DFT results

- GeH3BCl5NSi in P2_1/m: r2SCAN+D3(BJ) directional harmonic mean hole mass ⟨1/mh*⟩⁻¹ 2.581 m_0
- ordered Ga0.5Al0.5P0.5As0.5 in P3m1: BEEF-vdW directional harmonic mean hole mass ⟨1/mh*⟩⁻¹ 0.186 m_0
- TlLi2BiCl6 in R-3: DFT (PBEsol) directional harmonic mean hole mass ⟨1/mh*⟩⁻¹ 0.796 m_0
- CB4Cl6O in R3m: GLLB-SC (remark: doubtful) directional harmonic mean hole mass ⟨1/mh*⟩⁻¹ 4.506 m_0
- AuS2Cl in C222_1, +1% uniaxial strain along [100]: DFT (r2SCAN) directional harmonic mean hole mass ⟨1/mh*⟩⁻¹ 1.454 m_0
- AlCuF6 in R-3: DFT (r2SCAN) (remark: doubtful) directional harmonic mean hole mass ⟨1/mh*⟩⁻¹ 5.303 m_0
- C8H6I4 in P-1: EV93 directional harmonic mean hole mass ⟨1/mh*⟩⁻¹ 1.307 m_0
- Na2LiAu3C6 in R32: DFT (r2SCAN) directional harmonic mean hole mass ⟨1/mh*⟩⁻¹ 0.856 m_0, median ħω of optical transitions 5.020 eV
- Ag2TeI6 in R-3: DFT (LDA) directional harmonic mean hole mass ⟨1/mh*⟩⁻¹ 0.697 m_0
- Cu4ScInAl2S4Se4 in C2, +2% biaxial strain in the (100) plane: GLLB-SC (remark: doubtful) directional harmonic mean hole mass ⟨1/mh*⟩⁻¹ 0.927 m_0
- monoclinic CaGe2O5, at 16 GPa: GLLB-SC directional harmonic mean hole mass ⟨1/mh*⟩⁻¹ 2.892 m_0
- MnGeO2 in Cmc2_1, -1% biaxial strain in the (010) plane: r2SCAN+rVV10 (remark: doubtful) directional harmonic mean hole mass ⟨1/mh*⟩⁻¹ 1.901 m_0
- ordered MgSn0.5Si0.5As2 in I-4, -2% biaxial strain in the (100) plane: GLLB-SC directional harmonic mean hole mass ⟨1/mh*⟩⁻¹ 0.296 m_0
- C6H5FN2O2 in P2_1/c: DFT (r2SCAN) (remark: doubtful) directional harmonic mean hole mass ⟨1/mh*⟩⁻¹ 3.842 m_0
- SbVO4 in I4_1/a: MS-PBEl directional harmonic mean hole mass ⟨1/mh*⟩⁻¹ 0.824 m_0, median ħω of optical transitions 4.160 eV
- RbPbP in P6_3mc, on the lattice of RbPbAs: rSCAN directional harmonic mean hole mass ⟨1/mh*⟩⁻¹ 0.538 m_0